Q: What does rev-vdW-DF2 give for C in place of one Si atom 0.3 Å below the Ni/Si-terminated NiSi(111) surface (axes b < a < c)?
A: The height of C above the clean surface's top atoms is -0.64 Å, the displacement of C from the lattice site is 0.48 Å, the distance from C to the nearest Ni is 1.87 Å, the Bader charge of C is -0.60 e and the largest displacement of a host atom is 0.66 Å.

Q: What does rev-vdW-DF2 give for C in place of one Ru atom 4.2 Å below the Ru(0001) surface (C relaxes off the site)?
A: The height of C above the clean surface's top atoms is -5.04 Å, the displacement of C from the lattice site is 1.61 Å, the distance from C to the nearest Ru is 1.98 Å, the Bader charge of C is -0.67 e and the largest displacement of a host atom is 0.11 Å.

Q: What does rev-vdW-DF2 give for interstitial carbon in the subsurface region of stepped Mo(321) (C: 1.8 at./nm², strongest-binding site 2.15–4.3 Å deep)?
A: The height of C above the clean surface's top atoms is -5.20 Å, the distance from C to the nearest Mo is 1.96 Å and the Bader charge of C is -1.39 e.

Task: estimate the rev-vdW-DF2 result for C in place of one Si atom in the top plane of the Co/Si-terminated CoSi(100) surface.
Answer: height of C above the clean surface's top atoms -0.41 Å, displacement of C from the lattice site 0.59 Å, distance from C to the nearest Co 1.87 Å, Bader charge of C -0.75 e and largest displacement of a host atom 0.46 Å

Q: What does rev-vdW-DF2 give for C/Ir(111) (lowest-energy site at a coverage of 1.7 C/nm²)?
A: The height of C above the clean surface's top atoms is 1.07 Å, the distance from C to the nearest Ir is 1.95 Å and the Bader charge of C is -0.40 e.

Task: estimate the rev-vdW-DF2 result for the C_Ni defect 4.3 Å beneath the Al-terminated (100) surface of NiAl (C displaced from the lattice site after relaxation) (remark: run without spin, though it may be magnetic).
Answer: height of C above the clean surface's top atoms -2.84 Å, displacement of C from the lattice site 1.46 Å, distance from C to the nearest Ni 1.98 Å, distance from C to the nearest Al 2.00 Å, Bader charge of C -2.37 e and largest displacement of a host atom 0.51 Å

Task: estimate the rev-vdW-DF2 result for C in place of one W atom in the top plane of the W(110) surface (C relaxes off the site).
Answer: height of C above the clean surface's top atoms 0.25 Å, displacement of C from the lattice site 1.33 Å, distance from C to the nearest W 2.11 Å, Bader charge of C -1.22 e and largest displacement of a host atom 0.23 Å

Task: estimate the rev-vdW-DF2 result for C substituting for one Al atom at a depth of 4.9 Å in Al/Sc-terminated Al3Sc(111) (C displaced from the lattice site after relaxation).
Answer: height of C above the clean surface's top atoms -3.63 Å, displacement of C from the lattice site 2.19 Å, distance from C to the nearest Al 1.99 Å, distance from C to the nearest Sc 2.13 Å, Bader charge of C -2.61 e and largest displacement of a host atom 0.19 Å

Task: estimate the rev-vdW-DF2 result for the C_Ta defect 0.8 Å beneath the Si-terminated (10-12) surface of TaSi2 (C displaced from the lattice site after relaxation) (remark: metastable, as a structure with a displaced host atom lies over 1 eV lower).
Answer: height of C above the clean surface's top atoms -1.33 Å, displacement of C from the lattice site 1.48 Å, distance from C to the nearest Si 1.82 Å, Bader charge of C -2.39 e and largest displacement of a host atom 0.83 Å

Task: estimate the rev-vdW-DF2 result for C in place of one Si atom in the top plane of the Si-terminated PtSi(011) surface (axes b < a < c) (remark: metastable, as the impurity lies lower away from the site).
Answer: height of C above the clean surface's top atoms -0.33 Å, displacement of C from the lattice site 0.58 Å, distance from C to the nearest Pt 2.03 Å, Bader charge of C -0.35 e and largest displacement of a host atom 0.25 Å

Q: What does rev-vdW-DF2 give for the transition state for diffusion of C into the Si-terminated tetragonal WSi2(112) surface (carbon coverage 1.2 nm⁻², connecting the most favorable sites on the surface and at most 2.15 Å beneath it)?
A: The height of C above the clean surface's top atoms is -0.38 Å, the distance from C to the nearest Si is 1.84 Å and the Bader charge of C is -1.95 e.

Task: estimate the rev-vdW-DF2 result for C in place of one Nb atom 4.6 Å below the Nb(110) surface (C relaxes off the site).
Answer: height of C above the clean surface's top atoms -4.60 Å, displacement of C from the lattice site 1.43 Å, distance from C to the nearest Nb 2.16 Å, Bader charge of C -1.51 e and largest displacement of a host atom 0.36 Å

Q: What does rev-vdW-DF2 give for the transition-state structure for C diffusing into Mo3Si(110) (Si termination) (1.5 × 10¹⁴ C atoms/cm², between the preferred subsurface site in the top 2.15 Å and the preferred site 2.15–4.3 Å deep)?
A: The height of C above the clean surface's top atoms is -3.15 Å, the distance from C to the nearest Si is 1.77 Å, the distance from C to the nearest Mo is 1.94 Å and the Bader charge of C is -1.69 e.

Q: What does rev-vdW-DF2 give for C in place of one N atom 0.8 Å below the N-terminated ε-TaN(10-11) surface?
A: The height of C above the clean surface's top atoms is -0.75 Å, the displacement of C from the lattice site is 0.10 Å, the distance from C to the nearest Ta is 2.08 Å, the Bader charge of C is -1.59 e and the largest displacement of a host atom is 0.07 Å.

Q: What does rev-vdW-DF2 give for C occupying a single Si vacancy 3.1 Å below the δ-Ni2Si(100) surface with Ni termination (c > a > b cell setting)?
A: The height of C above the clean surface's top atoms is -3.13 Å, the displacement of C from the lattice site is 0.22 Å, the distance from C to the nearest Ni is 1.94 Å, the Bader charge of C is -0.71 e and the largest displacement of a host atom is 0.49 Å.

Task: estimate the rev-vdW-DF2 result for C in place of one N atom 4.3 Å below the TiN(100) surface.
Answer: height of C above the clean surface's top atoms -4.28 Å, displacement of C from the lattice site 0.02 Å, distance from C to the nearest Ti 2.08 Å, Bader charge of C -1.78 e and largest displacement of a host atom 0.02 Å